First-principles data

Q: What does HSE06 give for Ni2Si [Pnma]?
A: The density of states within about 0.4 eV of the Fermi level is 0.263 states/eV per atom.